Simulation summary

With r2SCAN, we obtain for In<sub>4</sub>SiGeO<sub>2</sub> (space group C2) an enthalpy of mixing ΔH<sub>mix</sub> from the I-42d end members In<sub>2</sub>GeO and In<sub>2</sub>SiO of 0.691 meV per atom.